clean (110) surface of molybdenum, C atom (bonded to H, 2 C and Hf; one of 10 alike) of intact adsorbed HfCp2Cl2, coverage = 0.89/nm2 by PBEsol ΔSCF on r²SCAN+rVV10 geometries (remark: not checked against measurements; at best metastable, as a reacted form is lower; a charge-transfer final state, so the main line may lie higher) -> core-level C 1s binding-energy shift (relative to C bonded to H, 2 C and Hf in gaseous HfCp2Cl2, after adding the adsorbate-free surface's work function) -0.74 eV
wurtzite AlN containing 16.7 at.% boron relative to total cations, stress-free, single Al40B8N48 special quasirandom structure, lowest-barrier path found without constraints for polarization reversal in 48 formula units by r²SCAN+rVV10 -> transition-state cell volume normalised by the number of cation sites 19.47 Å³, c/a ratio at the saddle point 1.625, calculated band-gap energy (at the transition state) 4.6 eV
Ruddlesden-Popper-type Sr2ZrO4, stress-free, space group P42/ncm, the ideal Ruddlesden-Popper cell's axes a ≤ b, single domain at 0 K and fixed strain by r²SCAN+rVV10 with PBEsol's Born charges and ε∞ -> total (electronic + ionic) dielectric constant along a 25.2, static dielectric constant along b 25.2, zero-frequency relative permittivity for E ∥ c 14.7
Zr on the Hf sublattice at the 180° domain boundary on (110) in polar orthorhombic Hf0.5Zr0.5O2 (Pca2_1, No. 29), with the tetragonal pattern reversed and the polar layers in register, cations ordered in planes that alternate along c, charge 0, defect at (0.5, 0.5, 0) of the non-polar parent's cell, one defect per 74 Å² of wall, wall moving with oxygen crossing the cation plane by r²SCAN on r²SCAN+rVV10 geometries (remark: not checked against measurements; depends on the cell's width) -> activation energy for the domain wall to step through the defect (easier direction) 0.248 eV, Ea for the wall step through the defect, harder direction 0.280 eV, ΔE_barrier for the DW to pass the defect, overall, easier direction 0.287 eV, maximum cumulative energy rise as the domain wall passes the defect, harder direction 0.288 eV, domain-wall motion barrier without the defect, for the same wall area 0.262 eV
rhodium-doped penta-PdSe2 monolayer, rhodium on the palladium site, free-standing by DFT-HSE06 (remark: such sites, shapes and spins missed their lab check) -> N_↑ − N_↓ (q = 0) 1 μ_B, d_min(Rh–Se) in charge state 0 2.45 Å, atomic charge of Rh by Bader partitioning, total charge 0 0.35 e, N_↑ − N_↓ (q = -1) 0.0 μ_B, d_min(Rh–Se) in charge state -1 2.39 Å, atomic charge of Rh by Bader partitioning, total charge -1 0.05 e
cyclo[CH2CH2CH2CH2CHCH] adsorbed on Ru(10-15) by rev-vdW-DF2 -> ΔZPE of adsorption -0.06 eV, net Bader charge of the adsorbate -0.20 e, work function change upon adsorption at one adsorbate per 1.35 nm² -0.56 eV, wavenumber of the stiffest harmonic adsorbate mode 3034 cm^-1
Al(CH3)2 adsorbed on Al-terminated θ-CuAl2(001) precovered with 2.2 acac per nm², 1.83 nm² cell, acac: acetylacetonate by r²SCAN+rVV10//rev-vdW-DF2 (remark: the same calculation in rev-vdW-DF2 missed its lab check on clean surfaces; the surface itself rearranges; the layer has a lower arrangement that the search missed) -> E_form (ref. Al(s), CH4(g), H2(g)) 0.73 eV
ZrC [Fm-3m, no. 225], bound H–vacancy pair, with the vacancy on the Zr site, by r²SCAN+rVV10 on rescaled r²SCAN geometries (remark: not checked against measurements; the lone vacancy reconstructs, with host C displaced off the lattice sites) -> log10 of the vacancy-to-host-atom ratio at which half of the hydrogen is trapped at 100 °C -25.7, log10 of the vacancy-to-host-atom ratio at which half of the hydrogen is trapped at 400 °C -14.3, log10 of the vacancy-to-host-atom ratio at which half of the hydrogen is trapped at 800 °C -9.1
gas-phase dissociation HNEt2 → NEt2 + H, parent molecule: diethylamine by ωB97M-V//ωB97X-D3(BJ) (remark: not checked against measurements) -> bond dissociation energy (BDE) at 0 K 3.93 eV
amorphous HfO2 with 6.7 OH per nm², trimethylamine adsorbed, 1.19 nm² cell by transition-state theory on HSE06-D3(BJ)//r²SCAN+rVV10 (remark: not checked against measurements; one patch of a glass that a learned potential made) -> Arrhenius desorption activation energy of the intact molecule at 250 °C 1.08 eV, log10 k_des (k_des in s⁻¹) for desorption of the intact molecule at 150 °C 4.3, log10 k_des (k_des in s⁻¹) for desorption of the intact molecule at 250 °C 6.8, log10 k_des (k_des in s⁻¹) for desorption of the intact molecule at 350 °C 8.5, log10 k_des (k_des in s⁻¹) for desorption of the intact molecule at 450 °C 9.6
InGaZnO4 (amorphous), In atom (bonded to 5 O; to 6 O without the defect; 2.53 Å from the defect) at an O vacancy (charge +2; the missing O was bonded to 2 In, 1 Ga and 1 Zn; nearest metals Zn at 2.5 Å, In at 2.5 Å, Ga at 2.7 Å, In at 2.8 Å and Zn at 3.1 Å) by DFT-r2SCAN (remark: such values missed their lab check, which had only other elements; a learned potential made the glass) -> ¹¹⁵In NQCC (C_Q) 306 MHz, asymmetry parameter η of the electric field gradient tensor 0.12
OH-terminated amorphous Al2O3 (7.2 OH nm⁻²), reaction MoCl5 → MoCl4* + Cl* at a full inhibitor layer of isopropanol (bound by iPrOH + OH* → C3H7O* + H2O; 3.6 per nm²), less one molecule per cell,, cell footprint 1.11 nm² by HSE06-D3(BJ)//r²SCAN+rVV10 (remark: not checked against measurements; a product has no bond to the surface, and might desorb; a surface atom is drawn up, over an unknown barrier; one patch of a glass that a learned potential made; other bonds change too; the slab has a lower form) -> reaction energy from the separated reactants to the adsorbed products -2.15 eV
anatase TiO2 [I4_1/amd, no. 141], Co interstitial, using elemental reference phases for the atomic chemical potentials by r²SCAN with HSE06 band edges (remark: a lower state may be missing; not checked against measurements) -> defect formation energy at mid-gap -1.77 eV, lowest-formation-energy charge state at midgap 3 e
amorphous indium gallium zinc oxide with an atomic ratio of In:Ga:Zn = 5:1:3, O atom (bonded to 4 In; 3.98 Å from the defect) at an O vacancy holding two H (charge +2; as one H on metal and a hydroxyl; the missing O was bonded to 3 In and 1 Zn; nearest metals In at 2.0 Å, In at 2.5 Å, In at 2.6 Å, Zn at 2.6 Å and In at 3.6 Å) by DFT-r2SCAN (remark: such values missed their lab check; a learned potential made the glass) -> ¹⁷O quadrupole coupling constant (C_Q) -2.19 MHz, asymmetry parameter η of the electric field gradient tensor 0.19
LuSi [Cmcm, no. 63], O interstitial by RPBE (remark: not checked against measurements) -> formation energy relative to the most stable O site in the extreme Lu-rich limit, where a native defect has zero formation energy 0.96 eV, formation energy relative to the most stable O site in the extreme Si-rich limit, where a native defect has zero formation energy 0.00 eV, ΔEf relative to the most stable O site (midpoint chemical potentials) 0.00 eV
gas-phase ion-pair formation e⁻ + AlBr3(PMe3) → AlBr3⁻ + PMe3⁺ + e⁻ by PBE0-D3(BJ)//ωB97X-D3(BJ) (remark: not checked against measurements) -> thermochemical threshold Eth(0 K) 7.69 eV
Al7BN8 [Cm, no. 8], Ti substituting for B, chemically ordered alloy by DD-RSH-CAM (remark: this method missed its lab check) -> highest stable charge q 1 e, minimum stable charge state -1 e
SiO2 on (1-100) GaN, O atom (bonded to 2 Si at 1.60 to 1.61 Å with an angle of 147°; 5.7 Å into the amorphous SiO2 from the interface) in a stack by DFT-HSE06 (remark: one small model of the interface) -> ground-state intrinsic atomic orbital charge q_IAO of O -0.93 e
clean (010) face of orthorhombic NiSi (Pnma, shortest axis b), Cl atom (bonded to S, and to Ni of the surface; one of 2 alike) of intact adsorbed SOCl2, coverage = 0.89/nm2 by RPBE ΔSCF on r²SCAN+rVV10 geometries (remark: its lab check passed, but had no case like this; the thin slab distorts; the surface is metastable, as it has a lower form; at best metastable, as a reacted form is lower) -> Cl 2p3/2 core-level binding energy relative to EF (calibrated against one experimental peak) 198.14 eV
silicon (100) surface in the 2×1 reconstruction with one hydrogen atom bonded to each dimer atom, surface Si atom (bonded to 3 Si, and to Ru of the adsorbate; level with the adsorbate-free surface's top heavy atom) beside the adsorbed product of the step Si-H* + Ru(EtCp)(dmpd) → Si-Ru(EtCp)* + Hdmpd (dmpd = 2,4-dimethylpentadienyl), coverage = 0.85/nm2 by r²SCAN+rVV10 (remark: the product may have lower forms) -> Si-Si bond length (min) 2.33 Å, largest bond length d(Si–Si) 2.35 Å, Si(surface)-Ru(adsorbate) bond distance 2.41 Å
gaseous ZnH(OiPr), name: hydrido(isopropoxo)zinc by ωB97M-V//ωB97X-D3(BJ) (remark: not checked against measurements; the ion is at best metastable) -> adiabatic electron affinity -0.08 eV, vertical detachment energy of the anion 0.85 eV
one adsorbed Ir atom at a B-type step (triangular microfacet) of Ir(111) with an alternating Ir–Ti step edge by r²SCAN+rVV10 (remark: this method missed its lab check on metal adatoms; the added element's arrangement is assumed; one such structure, met by chance) -> atomic adsorption energy with respect to the isolated atom, once incorporated into or reconstructing the surface -7.140 eV
protonolysis reaction TiCl4 + (CH3)3CNH2 → Ti((CH3)3CNH)Cl3 + HCl in the gas phase by transition-state theory with Eckart tunneling on ωB97M-V//ωB97X-D3(BJ) (remark: this method missed its lab check on rates) -> log10 k at 100 °C (high-pressure limit, k in cm³ molecule⁻¹ s⁻¹) -22.5, log10 k at 200 °C (high-pressure limit, k in cm³ molecule⁻¹ s⁻¹) -20.9, log10 k at 300 °C (high-pressure limit, k in cm³ molecule⁻¹ s⁻¹) -19.8, log10 k at 400 °C (high-pressure limit, k in cm³ molecule⁻¹ s⁻¹) -19.0
solid Ru(C10H14)(C10H8) (C10H14 has SMILES CC1=CCC2C=CCC1C2, C10H8 has SMILES c1ccc2ccccc2c1), molecular solid, P21/c, 4 f.u. per primitive cell by PBE0-D4//rev-vdW-DF2 (remark: the same calculation in rev-vdW-DF2 missed its lab check on differences between like compounds) -> static-lattice sublimation energy 114.2 kJ/mol, enthalpy of sublimation at 298 K, estimated as the static sublimation energy minus 2RT 109.3 kJ/mol, dispersion component (D4) of the static energy of sublimation 129.4 kJ/mol
a regular Si-Si bond near the interface of SiO2 on Si0.75Ge0.25(001) strained to Si, 1.6 Å into the Si0.75Ge0.25 from interface 1, total charge +1, reaction: Si-H-Si → Si-Si + H on a nearby anion by DFT-r2SCAN (remark: one path at one site in one model; not checked against measurements) -> barrier for the forward reaction 1.41 eV
TiNi2Cu [Pmmn, no. 59], a < b setting by DFT-r2SCAN (remark: not checked against measurements) -> ρ₀λ product along a (constant mean free path approximation) 9.04 ×10⁻¹⁶ Ω m², ρ₀λ product along b (constant mean free path approximation) 10.1 ×10⁻¹⁶ Ω m², (ρ₀λ)_c, constant mean free path 22.1 ×10⁻¹⁶ Ω m², direction-averaged ρ₀λ product (constant mean free path approximation) 11.8 ×10⁻¹⁶ Ω m²
Sc solute at the Σ5(310)[001] STGB in fcc Cu, area per solute atom of 0.81 nm² by RPBE (remark: only its sign in r2SCAN was checked against measurements) -> Δ(2γ_int) per solute atom in the Rice-Wang model, solute at its most stable site on either fracture surface (negative = embrittling) 0.81 eV
Si0.5Ge0.5(100)(2×1) at 1 ML H coverage (one H on each dimer atom), reaction Ge-H* + PH3 → Ge-PH2* + H2, cell footprint 1.22 nm² by r²SCAN+rVV10 (remark: not checked against measurements; one random arrangement of the alloy) -> reaction energy from the separated reactants to the adsorbed products -0.34 eV, reaction energy between isolated reactants and isolated products -0.32 eV, product desorption energy 0.03 eV
zincblende AlAs, F substituting for As, off-centre F configuration, q = +2, n_def = 1 × 10^20 cm^-3, phonon–electron scattering omitted by r²SCAN + T-matrix and Boltzmann transport (remark: this method missed its lab check on dopants that give free carriers) -> mean inverse phonon lifetime at 0.5 THz from the defect mass difference alone 0.0085 ns⁻¹, mean inverse phonon lifetime at 1 THz from the defect mass difference alone 0.14 ns⁻¹, mean inverse phonon lifetime at 1.5 THz from the defect mass difference alone 0.73 ns⁻¹, mean inverse phonon lifetime at 2 THz from the defect mass difference alone 2.5 ns⁻¹, mean inverse phonon lifetime at 3 THz from the defect mass difference alone 18 ns⁻¹, mean inverse phonon lifetime at 4 THz from the defect mass difference alone 55 ns⁻¹
wurtzite Ga0.75Sc0.25N containing 8.33 at.% boron relative to total cations, fully relaxed, single Ga32Sc12B4N48 SQS by HSE06 on r²SCAN+rVV10 geometries (remark: this method missed its lab check) -> calculated band-gap energy (counting any defect levels) 3.1 eV
(101) surface of α-cristobalite SiO2 with a single-silanol density of 4.9 nm⁻², etch step (*O)2SiF2 + PF3(g) → (*O)SiF3 + *OPF2 (PF3 breaking the Si-O back bond; once the site has reacted with 1 HF), computational cell spanning 1.63 nm² in the surface plane by RPBE//r²SCAN+rVV10 (remark: r2SCAN+rVV10 missed its lab check on barriers) -> Ea (from the adsorbed state) 2.41 eV, transition-state energy minus the sum of the isolated reactant energies 2.54 eV, activation energy of the reverse reaction 1.14 eV, overall reaction barrier, taken as the greatest climb from any state to one after it 2.54 eV
polar Pca2₁ phase of ZrO2 with 6.25 cat.% Sc and compensating vacancies on 1.56% of O sites, film constrained in plane to the (001) net of the polar phase, biaxially strained by -3%, own lowest-energy orientation, alloy modeled by one Zr30Sc2O63 SQS by DFT (LDA) (remark: not checked against measurements) -> shortest edge length of the pseudo-cubic unit cell 4.865 Å, second-longest pseudocubic lattice parameter 5.045 Å, maximum pseudocubic lattice parameter 5.269 Å